Q: What does r²SCAN with HSE06's edges give for CaTa4N3 (R-3m) (partner: GaN(10-10))?
A: The electron Schottky barrier at the interface with GaN(10−10) from r2SCAN using HSE06 band edges is 0.94 eV and the p-type Schottky barrier height on GaN(10−10) (r2SCAN with HSE06 band edges) is 2.26 eV.

Task: estimate the r²SCAN with HSE06's edges result for ZnSc4N3 (P6_3/mmc).
Answer: electron Schottky barrier at the interface with GaN(10−10) from r2SCAN using HSE06 band edges 0.73 eV and p-type Schottky barrier height on GaN(10−10) (r2SCAN with HSE06 band edges) 2.47 eV